Computed values

LaZrNbO6 (P312) by PBE0 -> volume per atom 14.3 A^3/atom
Ni2Cr2Ge2O9 (P-3c1) by r2SCAN+U -> ρ_calc 5.89 g/cm³, decomposition energy ΔEd (compound minus competing phases) 53 meV per atom
Ag2BeGeO4 (I-4) by perturbation theory (r2SCAN) -> ε∞ (AMSET input) 4.3
Zr4Tc (I4/m) by r2SCAN -> ρ_calc 7.29 g/cm³, decomposition energy ΔEd (compound minus competing phases) -11 meV per atom, cohesion energy 6.00 eV per atom, density of states at the Fermi energy 0.97 per eV per atom
HfTeS (C2/m) by PBEsol -> magnetization M 0.00 Bohr magnetons per atom
Ca2FeOsO6 (P2_1/c), gap: own, wavelength: 589, thickness: 50 by r2SCAN+U with independent particles and r2SCAN+U's gap, at long wavelengths -> long-wavelength refractive index (IPA) 2.70, independent-particle birefringence Δn in the long-wavelength limit 0.046
Lu2O2(O2) (Fmmm) by r2SCAN -> ρ_calc 7.16 g/cm³, decomposition energy ΔEd (compound minus competing phases) 219 meV per atom, cohesion energy 6.34 eV per atom
Cu4MgTa3O12 (R3), temperature: 300 by Boltzmann equation in r2SCAN+U -> mean fractional phonon linewidth ⟨Γ/ω⟩ at T = 300 K from r²SCAN+U 2.4 %, wave-like tunneling fraction of the lattice thermal conductivity at 300 K from the Boltzmann transport equation with r2SCAN+U 13.21 %
LaSmO2Te (I4mm) by HSE06 (remark: 4f levels left out) -> computed smallest direct gap 3.01 eV
BaZrPo3 (Pnma) by r2SCAN+rVV10 -> magnetization M 0.00 Bohr magnetons per atom
Ca2YC6 (C2/m), (10-1) surface by r2SCAN -> work function 3.30 eV
LiGaAl2GeAs4 (R3m) by r2SCAN -> formation energy from the elements -0.47 eV per atom